Relaxed structures from a DFT study of Ag at the coincidence interface of Ru(0001) with Ti(0001)

They can include metastable forms and reference structures, such as a clean host or a free molecule. Learned potentials proposed many of the starting structures, and made any amorphous part.

A slab (AgRu95Ti52, net moment 14.4 μB), relaxed in r2SCAN with the first 29 atoms held:
148
Lattice="10.8168 0 0 -5.4084 9.3676 0 0 0 32.56" pbc="T T F"
Ti 4.628 0.299 13.322
Ti 7.493 0.902 13.322
Ti -0.381 1.521 13.312
Ti 2.62 2.539 13.312
Ti 5.489 3.175 13.334
Ti 8.312 3.745 13.309
Ti 0.238 4.629 13.312
Ti 3.227 5.357 13.309
Ti 6.235 6.019 13.253
Ti -1.747 6.795 13.334
Ti 1.174 7.487 13.322
Ti 4.145 8.086 13.334
Ti -3.652 8.955 13.309
Ru 4.827 2.066 15.428
Ru 7.557 2.175 15.438
Ru 6.242 4.485 15.444
Ru -3.258 6.792 15.444
Ru -0.456 6.776 15.428
Ru 2.244 6.795 15.438
Ru 4.903 6.78 15.444
Ru -1.915 9.086 15.438
Ru 3.516 9.214 15.428
Ru 2.104 2.04 15.521
Ru -0.555 2.217 15.521
Ru 0.929 4.432 15.521
Ru 3.573 4.399 15.46
Ru -1.849 4.524 15.46
Ru -4.655 9.133 15.46
Ru 0.826 9.141 15.472
Ti -0.005 0.021 6.5
Ti 2.912 0.751 6.517
Ti 5.825 1.453 6.517
Ti 8.742 2.166 6.516
Ti 0.826 2.897 6.512
Ti 3.733 3.618 6.5
Ti 6.653 4.339 6.5
Ti -1.251 5.056 6.499
Ti 1.645 5.779 6.518
Ti 4.569 6.498 6.499
Ti -3.335 7.224 6.5
Ti -0.425 7.95 6.516
Ti 2.484 8.658 6.516
Ti 4.568 0.257 8.683
Ti 7.486 0.978 8.682
Ti -0.406 1.694 8.684
Ti 2.486 2.434 8.683
Ti 5.395 3.143 8.662
Ti 8.314 3.855 8.663
Ti 0.399 4.566 8.683
Ti 3.321 5.304 8.664
Ti 6.235 6.02 8.661
Ti -1.67 6.732 8.662
Ti 1.241 7.46 8.683
Ti 4.162 8.186 8.662
Ti -3.745 8.903 8.663
Ti 2.897 0.756 11.046
Ti 8.754 2.174 11.046
Ti 3.79 3.636 11.024
Ti 6.678 4.322 11.014
Ti -1.296 5.094 11.024
Ti 1.645 5.761 11.046
Ti 4.543 6.484 11.014
Ti -3.335 7.253 11.014
Ti 5.392 9.328 11.024
Ti 5.828 1.467 11.056
Ti 0.827 2.897 11.07
Ti -0.439 7.942 11.056
Ti 2.496 8.647 11.056
Ru 2.172 0.528 17.628
Ru 4.87 0.539 17.595
Ru 7.578 0.571 17.594
Ru 10.276 0.573 17.623
Ru 3.52 2.876 17.623
Ru 6.21 2.894 17.598
Ru 8.916 2.914 17.628
Ru -0.505 5.241 17.623
Ru 2.203 5.249 17.628
Ru 4.881 5.236 17.61
Ru 7.589 5.24 17.61
Ru -1.865 7.561 17.599
Ru 0.843 7.579 17.595
Ru 3.539 7.603 17.598
Ru 6.231 7.583 17.61
Ru 0.825 2.896 17.661
Ru -0.538 2.12 19.729
Ru 2.18 2.103 19.729
Ru 4.882 2.109 19.707
Ru 7.575 2.123 19.712
Ru -1.879 4.468 19.731
Ru 0.835 4.465 19.729
Ru 3.539 4.452 19.73
Ru 6.235 4.457 19.715
Ru -3.231 6.8 19.716
Ru -0.522 6.803 19.708
Ru 2.189 6.806 19.712
Ru 4.881 6.8 19.715
Ru -4.592 9.136 19.731
Ru -1.88 9.128 19.712
Ru 0.825 9.141 19.709
Ru 3.523 9.144 19.707
Ru 2.177 0.556 21.871
Ru 4.878 0.553 21.857
Ru 7.584 0.558 21.857
Ru 10.285 0.559 21.87
Ru 0.825 2.897 21.876
Ru 3.526 2.893 21.87
Ru 6.229 2.9 21.863
Ru 8.937 2.896 21.871
Ru -0.522 5.239 21.87
Ru 2.176 5.239 21.871
Ru 4.878 5.239 21.875
Ru 7.586 5.237 21.875
Ru -1.88 7.577 21.863
Ru 0.827 7.58 21.857
Ru 3.532 7.583 21.864
Ru 6.233 7.583 21.875
Ru -0.511 2.125 23.993
Ru 2.161 2.125 23.994
Ru 4.889 2.114 24.002
Ru 7.575 2.114 24.004
Ru 0.824 4.438 23.994
Ru -1.872 4.455 24.025
Ru 3.522 4.452 24.025
Ru 6.233 4.46 24.008
Ru -3.233 6.799 24.008
Ru -0.53 6.808 24.003
Ru 2.181 6.808 24.004
Ru 4.883 6.798 24.008
Ru -4.585 9.149 24.024
Ru -1.875 9.134 24.005
Ru 0.824 9.141 23.99
Ru 3.522 9.135 24.003
Ru 7.579 0.55 26.044
Ru 4.886 0.554 26.043
Ru 6.236 2.898 26.047
Ru -1.88 7.582 26.047
Ru 0.825 7.588 26.044
Ru 3.53 7.578 26.047
Ru 2.213 0.504 26.056
Ru 10.251 0.505 26.056
Ru 3.592 2.887 26.056
Ru 8.876 2.89 26.056
Ru 4.878 5.237 26.06
Ru 7.588 5.236 26.058
Ru -0.55 5.297 26.057
Ru 2.2 5.297 26.055
Ru 6.231 7.584 26.059
Ag 0.826 2.897 26.48

A slab (AgRu96Ti52, net moment 13 μB), relaxed in r2SCAN with the first 29 atoms held:
149
Lattice="10.8168 0 0 -5.4084 9.3676 0 0 0 32.56" pbc="T T F"
Ti 4.628 0.299 13.322
Ti 7.493 0.902 13.322
Ti -0.381 1.521 13.312
Ti 2.62 2.539 13.312
Ti 5.489 3.175 13.334
Ti 8.312 3.745 13.309
Ti 0.238 4.629 13.312
Ti 3.227 5.357 13.309
Ti 6.235 6.019 13.253
Ti -1.747 6.795 13.334
Ti 1.174 7.487 13.322
Ti 4.145 8.086 13.334
Ti -3.652 8.955 13.309
Ru 4.827 2.066 15.428
Ru 7.557 2.175 15.438
Ru 6.242 4.485 15.444
Ru -3.258 6.792 15.444
Ru -0.456 6.776 15.428
Ru 2.244 6.795 15.438
Ru 4.903 6.78 15.444
Ru -1.915 9.086 15.438
Ru 3.516 9.214 15.428
Ru 2.104 2.04 15.521
Ru -0.555 2.217 15.521
Ru 0.929 4.432 15.521
Ru 3.573 4.399 15.46
Ru -1.849 4.524 15.46
Ru -4.655 9.133 15.46
Ru 0.826 9.141 15.472
Ag -2.091 8.475 4.449
Ti 0.026 0.017 6.446
Ti 5.803 1.426 6.47
Ti 8.743 2.166 6.525
Ti 0.832 2.906 6.516
Ti 3.72 3.608 6.503
Ti 6.639 4.333 6.511
Ti -1.264 5.084 6.454
Ti 1.643 5.79 6.523
Ti 4.587 6.496 6.501
Ti -3.355 7.201 6.534
Ti -0.396 7.941 6.546
Ti 2.489 8.646 6.522
Ti 2.9 0.786 6.565
Ti 5.392 3.109 8.649
Ti 4.186 8.205 8.644
Ti 4.574 0.258 8.697
Ti 7.465 0.982 8.669
Ti -0.393 1.672 8.67
Ti 2.469 2.479 8.72
Ti 8.328 3.873 8.652
Ti 0.372 4.576 8.668
Ti 3.326 5.308 8.658
Ti 6.214 5.992 8.694
Ti -1.664 6.726 8.675
Ti 1.272 7.455 8.713
Ti -3.763 8.902 8.676
Ti 2.898 0.755 11.041
Ti 8.753 2.171 11.042
Ti 3.808 3.646 11.024
Ti 6.683 4.308 11.013
Ti -1.296 5.095 11.023
Ti 1.646 5.742 11.044
Ti 4.528 6.493 11.013
Ti -3.331 7.255 11.011
Ti 5.391 9.328 11.023
Ti 5.828 1.466 11.055
Ti 0.813 2.899 11.072
Ti -0.44 7.942 11.055
Ti 2.505 8.654 11.055
Ru 2.172 0.527 17.631
Ru 4.87 0.539 17.596
Ru 7.577 0.572 17.597
Ru 10.275 0.572 17.625
Ru 0.825 2.896 17.649
Ru 3.521 2.876 17.624
Ru 6.209 2.894 17.598
Ru 8.915 2.914 17.63
Ru -0.505 5.242 17.624
Ru 2.203 5.249 17.63
Ru 4.882 5.237 17.608
Ru 7.587 5.24 17.608
Ru -1.865 7.561 17.598
Ru 0.843 7.58 17.596
Ru 3.538 7.603 17.598
Ru 6.231 7.582 17.608
Ru -0.539 2.12 19.728
Ru 2.179 2.103 19.728
Ru 4.882 2.107 19.71
Ru 7.574 2.121 19.714
Ru -1.88 4.468 19.72
Ru 0.834 4.465 19.728
Ru 3.538 4.452 19.72
Ru 6.234 4.457 19.715
Ru -3.231 6.8 19.716
Ru -0.52 6.804 19.71
Ru 2.187 6.807 19.714
Ru 4.88 6.8 19.715
Ru -4.593 9.136 19.72
Ru -1.878 9.129 19.715
Ru 0.825 9.141 19.712
Ru 3.521 9.145 19.71
Ru 2.174 0.552 21.87
Ru 4.878 0.553 21.863
Ru 7.582 0.558 21.863
Ru 10.287 0.556 21.87
Ru 0.823 2.897 21.864
Ru 3.527 2.896 21.87
Ru 6.228 2.899 21.87
Ru 8.934 2.899 21.87
Ru -0.527 5.239 21.87
Ru 2.178 5.24 21.87
Ru 4.88 5.24 21.87
Ru 7.582 5.239 21.87
Ru -1.881 7.578 21.87
Ru 0.826 7.582 21.863
Ru 3.53 7.583 21.87
Ru 6.233 7.58 21.871
Ru -0.53 2.116 24.012
Ru 2.175 2.115 24.012
Ru 4.88 2.114 24.008
Ru 7.582 2.116 24.01
Ru -1.88 4.459 24.013
Ru 0.823 4.458 24.012
Ru 3.528 4.456 24.013
Ru 6.232 4.458 24.013
Ru -3.233 6.8 24.014
Ru -0.528 6.801 24.008
Ru 2.176 6.8 24.01
Ru 4.879 6.799 24.014
Ru -4.587 9.141 24.013
Ru -1.881 9.141 24.01
Ru 0.823 9.142 24.009
Ru 3.525 9.142 24.008
Ru 2.175 0.555 26.055
Ru 4.882 0.555 26.055
Ru 7.583 0.554 26.055
Ru 10.287 0.555 26.056
Ru 0.824 2.897 26.054
Ru 3.528 2.896 26.056
Ru 6.234 2.895 26.056
Ru 8.937 2.898 26.056
Ru -0.527 5.24 26.056
Ru 2.176 5.238 26.056
Ru 4.881 5.238 26.056
Ru 7.585 5.24 26.056
Ru -1.88 7.583 26.056
Ru 0.823 7.583 26.055
Ru 3.526 7.58 26.056
Ru 6.23 7.581 26.056

A slab (AgRu96Ti52, net moment 13 μB), relaxed in r2SCAN with the first 29 atoms held:
149
Lattice="10.8168 0 0 -5.4084 9.3676 0 0 0 32.56" pbc="T T F"
Ti 4.628 0.299 13.322
Ti 7.493 0.902 13.322
Ti -0.381 1.521 13.312
Ti 2.62 2.539 13.312
Ti 5.489 3.175 13.334
Ti 8.312 3.745 13.309
Ti 0.238 4.629 13.312
Ti 3.227 5.357 13.309
Ti 6.235 6.019 13.253
Ti -1.747 6.795 13.334
Ti 1.174 7.487 13.322
Ti 4.145 8.086 13.334
Ti -3.652 8.955 13.309
Ru 4.827 2.066 15.428
Ru 7.557 2.175 15.438
Ru 6.242 4.485 15.444
Ru -3.258 6.792 15.444
Ru -0.456 6.776 15.428
Ru 2.244 6.795 15.438
Ru 4.903 6.78 15.444
Ru -1.915 9.086 15.438
Ru 3.516 9.214 15.428
Ru 2.104 2.04 15.521
Ru -0.555 2.217 15.521
Ru 0.929 4.432 15.521
Ru 3.573 4.399 15.46
Ru -1.849 4.524 15.46
Ru -4.655 9.133 15.46
Ru 0.826 9.141 15.472
Ag 5.397 3.101 4.403
Ti -0.005 0.021 6.502
Ti 2.937 0.778 6.47
Ti 5.828 1.442 6.55
Ti 8.7 2.171 6.469
Ti 0.827 2.896 6.516
Ti 3.729 3.618 6.53
Ti 6.657 4.341 6.523
Ti -1.246 5.041 6.505
Ti 1.652 5.79 6.524
Ti 4.582 6.461 6.456
Ti -3.339 7.225 6.503
Ti -0.438 7.952 6.523
Ti 2.487 8.656 6.519
Ti 4.173 8.151 8.645
Ti -3.722 8.928 8.645
Ti 4.54 0.251 8.696
Ti 7.517 0.975 8.694
Ti -0.442 1.703 8.665
Ti 2.472 2.408 8.694
Ti 5.399 3.143 8.69
Ti 8.332 3.834 8.671
Ti 0.422 4.573 8.685
Ti 3.326 5.33 8.674
Ti 6.222 6.039 8.669
Ti -1.678 6.708 8.662
Ti 1.227 7.478 8.685
Ti 2.895 0.757 11.047
Ti 8.751 2.174 11.046
Ti 3.784 3.636 11.021
Ti 6.684 4.326 11.011
Ti -1.294 5.095 11.026
Ti 1.643 5.763 11.048
Ti 4.545 6.482 11.014
Ti -3.333 7.261 11.01
Ti 5.391 9.329 11.015
Ti 5.831 1.462 11.052
Ti 0.819 2.893 11.07
Ti -0.44 7.939 11.057
Ti 2.502 8.641 11.055
Ru 2.172 0.527 17.63
Ru 4.87 0.539 17.597
Ru 7.577 0.572 17.596
Ru 10.275 0.572 17.625
Ru 0.825 2.896 17.649
Ru 3.521 2.876 17.625
Ru 6.209 2.894 17.598
Ru 8.915 2.914 17.63
Ru -0.505 5.242 17.624
Ru 2.203 5.249 17.63
Ru 4.882 5.237 17.608
Ru 7.587 5.24 17.608
Ru -1.865 7.561 17.598
Ru 0.843 7.58 17.596
Ru 3.538 7.603 17.598
Ru 6.231 7.582 17.608
Ru -0.539 2.12 19.728
Ru 2.179 2.103 19.728
Ru 4.882 2.107 19.71
Ru 7.574 2.121 19.714
Ru -1.88 4.468 19.72
Ru 0.834 4.465 19.728
Ru 3.538 4.452 19.719
Ru 6.234 4.457 19.716
Ru -3.231 6.8 19.716
Ru -0.52 6.804 19.71
Ru 2.187 6.807 19.714
Ru 4.88 6.8 19.715
Ru -4.593 9.136 19.72
Ru -1.878 9.129 19.714
Ru 0.825 9.141 19.712
Ru 3.521 9.145 19.71
Ru 2.175 0.552 21.87
Ru 4.878 0.553 21.863
Ru 7.582 0.558 21.863
Ru 10.287 0.556 21.87
Ru 0.823 2.897 21.864
Ru 3.527 2.896 21.87
Ru 6.229 2.899 21.87
Ru 8.934 2.899 21.87
Ru -0.527 5.239 21.87
Ru 2.178 5.24 21.87
Ru 4.88 5.24 21.87
Ru 7.583 5.239 21.87
Ru -1.881 7.578 21.87
Ru 0.826 7.581 21.863
Ru 3.53 7.583 21.87
Ru 6.233 7.58 21.871
Ru -0.53 2.116 24.012
Ru 2.175 2.115 24.012
Ru 4.88 2.114 24.008
Ru 7.582 2.116 24.01
Ru -1.88 4.459 24.013
Ru 0.824 4.458 24.012
Ru 3.528 4.456 24.013
Ru 6.232 4.458 24.014
Ru -3.233 6.8 24.014
Ru -0.528 6.801 24.009
Ru 2.176 6.8 24.01
Ru 4.879 6.799 24.014
Ru -4.587 9.141 24.013
Ru -1.881 9.141 24.01
Ru 0.823 9.142 24.009
Ru 3.525 9.142 24.008
Ru 2.175 0.555 26.055
Ru 4.882 0.555 26.055
Ru 7.583 0.553 26.055
Ru 10.287 0.555 26.056
Ru 0.824 2.897 26.054
Ru 3.528 2.896 26.056
Ru 6.234 2.895 26.056
Ru 8.937 2.898 26.056
Ru -0.527 5.24 26.056
Ru 2.176 5.238 26.056
Ru 4.881 5.238 26.056
Ru 7.585 5.24 26.056
Ru -1.88 7.583 26.056
Ru 0.823 7.583 26.055
Ru 3.526 7.58 26.056
Ru 6.231 7.581 26.056

A slab (AgRu96Ti52, net moment 14.4 μB), relaxed in r2SCAN with the first 29 atoms held:
149
Lattice="10.8168 0 0 -5.4084 9.3676 0 0 0 32.56" pbc="T T F"
Ti 4.628 0.299 13.322
Ti 7.493 0.902 13.322
Ti -0.381 1.521 13.312
Ti 2.62 2.539 13.312
Ti 5.489 3.175 13.334
Ti 8.312 3.745 13.309
Ti 0.238 4.629 13.312
Ti 3.227 5.357 13.309
Ti 6.235 6.019 13.253
Ti -1.747 6.795 13.334
Ti 1.174 7.487 13.322
Ti 4.145 8.086 13.334
Ti -3.652 8.955 13.309
Ru 4.827 2.066 15.428
Ru 7.557 2.175 15.438
Ru 6.242 4.485 15.444
Ru -3.258 6.792 15.444
Ru -0.456 6.776 15.428
Ru 2.244 6.795 15.438
Ru 4.903 6.78 15.444
Ru -1.915 9.086 15.438
Ru 3.516 9.214 15.428
Ru 2.104 2.04 15.521
Ru -0.555 2.217 15.521
Ru 0.929 4.432 15.521
Ru 3.573 4.399 15.46
Ru -1.849 4.524 15.46
Ru -4.655 9.133 15.46
Ru 0.826 9.141 15.472
Ti -0.006 0.019 6.501
Ti 2.91 0.749 6.518
Ti 5.824 1.453 6.518
Ti 8.739 2.165 6.517
Ti 0.824 2.896 6.513
Ti 3.731 3.617 6.5
Ti 6.652 4.337 6.501
Ti -1.252 5.055 6.501
Ti 1.643 5.777 6.518
Ti 4.568 6.497 6.5
Ti -3.337 7.224 6.5
Ti -0.426 7.949 6.517
Ti 2.482 8.656 6.518
Ti 4.566 0.256 8.684
Ti 7.485 0.977 8.683
Ti -0.408 1.692 8.684
Ti 2.484 2.433 8.684
Ti 5.394 3.142 8.663
Ti 8.312 3.854 8.664
Ti 0.398 4.566 8.684
Ti 3.32 5.303 8.664
Ti 6.234 6.02 8.661
Ti -1.672 6.731 8.663
Ti 1.24 7.458 8.683
Ti 4.161 8.184 8.663
Ti -3.747 8.903 8.664
Ti 2.896 0.756 11.046
Ti 8.752 2.173 11.046
Ti 3.789 3.635 11.024
Ti 6.678 4.322 11.013
Ti -1.296 5.094 11.025
Ti 1.644 5.761 11.046
Ti 4.542 6.482 11.014
Ti -3.336 7.252 11.014
Ti 5.39 9.328 11.025
Ti 5.827 1.467 11.055
Ti 0.825 2.896 11.072
Ti -0.439 7.942 11.056
Ti 2.495 8.646 11.056
Ru 2.173 0.527 17.63
Ru 4.871 0.539 17.598
Ru 7.577 0.572 17.598
Ru 10.276 0.573 17.625
Ru 0.825 2.897 17.649
Ru 3.522 2.876 17.625
Ru 6.21 2.893 17.599
Ru 8.915 2.914 17.631
Ru -0.505 5.242 17.625
Ru 2.204 5.249 17.629
Ru 4.882 5.236 17.608
Ru 7.588 5.24 17.609
Ru -1.865 7.561 17.598
Ru 0.844 7.58 17.596
Ru 3.539 7.603 17.598
Ru 6.232 7.582 17.608
Ru -0.538 2.119 19.728
Ru 2.18 2.102 19.727
Ru 4.882 2.106 19.709
Ru 7.575 2.121 19.715
Ru -1.879 4.469 19.72
Ru 0.835 4.466 19.726
Ru 3.539 4.453 19.719
Ru 6.235 4.458 19.715
Ru -3.23 6.801 19.717
Ru -0.52 6.805 19.709
Ru 2.187 6.806 19.713
Ru 4.882 6.8 19.714
Ru -4.59 9.135 19.721
Ru -1.878 9.128 19.715
Ru 0.825 9.141 19.712
Ru 3.522 9.145 19.71
Ru 2.175 0.554 21.877
Ru 4.88 0.553 21.868
Ru 7.583 0.557 21.862
Ru 10.288 0.556 21.875
Ru 0.823 2.898 21.863
Ru 3.529 2.897 21.868
Ru 6.229 2.899 21.87
Ru 8.935 2.899 21.87
Ru -0.527 5.238 21.868
Ru 2.179 5.24 21.869
Ru 4.881 5.239 21.869
Ru 7.583 5.238 21.876
Ru -1.879 7.577 21.877
Ru 0.828 7.582 21.861
Ru 3.53 7.584 21.868
Ru 6.233 7.58 21.877
Ru -0.53 2.116 24.014
Ru 2.176 2.125 24.006
Ru 4.881 2.115 24.011
Ru 7.583 2.116 24.011
Ru -1.879 4.458 24.015
Ru 0.824 4.457 24.017
Ru 3.53 4.455 24.019
Ru 6.232 4.457 24.016
Ru -3.232 6.797 24.012
Ru -0.518 6.796 24.002
Ru 2.176 6.801 24.015
Ru 4.871 6.795 24.006
Ru -4.588 9.143 24.012
Ru -1.877 9.142 24.008
Ru 0.825 9.142 24.012
Ru 3.526 9.142 24.01
Ru 2.175 0.573 26.055
Ru 4.88 0.553 26.06
Ru 7.583 0.555 26.056
Ru 10.291 0.553 26.061
Ru 0.825 2.897 26.056
Ru 3.527 2.897 26.058
Ru 6.236 2.895 26.058
Ru 8.935 2.897 26.057
Ru -0.526 5.24 26.058
Ru 2.177 5.238 26.058
Ru 4.881 5.239 26.058
Ru 7.586 5.243 26.062
Ru -1.863 7.574 26.056
Ru 0.823 7.582 26.057
Ru 3.527 7.58 26.058
Ru 6.215 7.572 26.055
Ag -3.235 8.358 28.304

A slab (AgRu96Ti52, net moment 14.4 μB), relaxed in r2SCAN with the first 29 atoms held:
149
Lattice="10.8168 0 0 -5.4084 9.3676 0 0 0 32.56" pbc="T T F"
Ti 4.628 0.299 13.322
Ti 7.493 0.902 13.322
Ti -0.381 1.521 13.312
Ti 2.62 2.539 13.312
Ti 5.489 3.175 13.334
Ti 8.312 3.745 13.309
Ti 0.238 4.629 13.312
Ti 3.227 5.357 13.309
Ti 6.235 6.019 13.253
Ti -1.747 6.795 13.334
Ti 1.174 7.487 13.322
Ti 4.145 8.086 13.334
Ti -3.652 8.955 13.309
Ru 4.827 2.066 15.428
Ru 7.557 2.175 15.438
Ru 6.242 4.485 15.444
Ru -3.258 6.792 15.444
Ru -0.456 6.776 15.428
Ru 2.244 6.795 15.438
Ru 4.903 6.78 15.444
Ru -1.915 9.086 15.438
Ru 3.516 9.214 15.428
Ru 2.104 2.04 15.521
Ru -0.555 2.217 15.521
Ru 0.929 4.432 15.521
Ru 3.573 4.399 15.46
Ru -1.849 4.524 15.46
Ru -4.655 9.133 15.46
Ru 0.826 9.141 15.472
Ti -0.008 0.019 6.5
Ti 2.909 0.75 6.517
Ti 5.823 1.453 6.517
Ti 8.738 2.165 6.516
Ti 0.823 2.896 6.512
Ti 3.73 3.617 6.5
Ti 6.651 4.338 6.5
Ti -1.253 5.056 6.5
Ti 1.642 5.778 6.517
Ti 4.566 6.497 6.499
Ti -3.338 7.224 6.5
Ti -0.427 7.949 6.516
Ti 2.481 8.657 6.517
Ti 4.565 0.256 8.683
Ti 7.484 0.978 8.683
Ti -0.409 1.693 8.684
Ti 2.483 2.433 8.684
Ti 5.393 3.142 8.662
Ti 8.312 3.854 8.663
Ti 0.398 4.566 8.683
Ti 3.319 5.303 8.664
Ti 6.232 6.02 8.66
Ti -1.673 6.731 8.662
Ti 1.239 7.458 8.683
Ti 4.16 8.184 8.662
Ti -3.748 8.903 8.663
Ti 2.896 0.756 11.046
Ti 8.752 2.173 11.046
Ti 3.789 3.635 11.024
Ti 6.678 4.322 11.013
Ti -1.297 5.094 11.025
Ti 1.644 5.761 11.046
Ti 4.542 6.483 11.014
Ti -3.336 7.253 11.013
Ti 5.39 9.328 11.025
Ti 5.827 1.467 11.055
Ti 0.825 2.896 11.072
Ti -0.44 7.942 11.056
Ti 2.495 8.646 11.056
Ru 2.172 0.527 17.631
Ru 4.87 0.539 17.598
Ru 7.577 0.572 17.596
Ru 10.276 0.573 17.626
Ru 0.825 2.896 17.65
Ru 3.521 2.876 17.625
Ru 6.21 2.894 17.599
Ru 8.915 2.914 17.63
Ru -0.505 5.242 17.624
Ru 2.204 5.249 17.63
Ru 4.882 5.237 17.608
Ru 7.587 5.241 17.608
Ru -1.865 7.561 17.599
Ru 0.843 7.58 17.596
Ru 3.539 7.603 17.597
Ru 6.232 7.582 17.609
Ru -0.539 2.12 19.727
Ru 2.18 2.104 19.728
Ru 4.883 2.107 19.709
Ru 7.574 2.121 19.714
Ru -1.879 4.468 19.72
Ru 0.836 4.466 19.727
Ru 3.538 4.454 19.719
Ru 6.235 4.457 19.715
Ru -3.23 6.799 19.715
Ru -0.518 6.805 19.71
Ru 2.187 6.806 19.716
Ru 4.879 6.8 19.715
Ru -4.593 9.135 19.72
Ru -1.877 9.129 19.714
Ru 0.825 9.139 19.711
Ru 3.521 9.143 19.71
Ru 2.175 0.552 21.869
Ru 4.879 0.552 21.863
Ru 7.582 0.558 21.862
Ru 10.288 0.556 21.871
Ru 0.824 2.897 21.865
Ru 3.527 2.897 21.87
Ru 6.23 2.9 21.87
Ru 8.933 2.899 21.87
Ru -0.528 5.239 21.87
Ru 2.179 5.239 21.878
Ru 4.881 5.24 21.871
Ru 7.583 5.237 21.87
Ru -1.88 7.578 21.871
Ru 0.826 7.582 21.87
Ru 3.531 7.583 21.877
Ru 6.233 7.58 21.871
Ru -0.529 2.116 24.014
Ru 2.176 2.114 24.012
Ru 4.88 2.114 24.01
Ru 7.583 2.116 24.019
Ru -1.88 4.459 24.022
Ru 0.82 4.453 24.008
Ru 3.534 4.451 24.009
Ru 6.233 4.458 24.022
Ru -3.233 6.799 24.016
Ru -0.534 6.799 24.004
Ru 2.176 6.8 24.011
Ru 4.887 6.797 24.009
Ru -4.586 9.142 24.013
Ru -1.881 9.141 24.009
Ru 0.822 9.148 24.005
Ru 3.528 9.148 24.005
Ru 2.175 0.555 26.054
Ru 4.883 0.554 26.055
Ru 7.583 0.557 26.062
Ru 10.287 0.555 26.057
Ru 0.824 2.897 26.054
Ru 3.528 2.897 26.056
Ru 6.233 2.894 26.062
Ru 8.938 2.898 26.061
Ru -0.529 5.239 26.063
Ru 2.178 5.22 26.053
Ru 4.883 5.237 26.063
Ru 7.586 5.241 26.062
Ru -1.879 7.583 26.057
Ru 0.808 7.591 26.053
Ru 3.541 7.588 26.054
Ru 6.23 7.581 26.056
Ag 2.17 6.797 28.291
